clean (001) surface of InAs in the β2(2×4) structure, reaction Al(CH3)3(g) → Al(CH3)2* + CH3* (dissociative adsorption; Al(CH3)2 goes to the As atom and CH3 to the In atom) at a threefold atom at the trench's edge and the dimer atom that it bears (bare In and bare As), surface supercell of 2.96 nm² / r2SCAN+rVV10 / R(Al-As) in the transition-state geometry, new bond 2.43 angstrom / R(C-In) in the transition-state geometry, new bond 2.23 angstrom / TS bond length of the Al–C bond that is cleaved 2.78 angstrom / lower bound on ν_imag at the transition state 62 cm⁻¹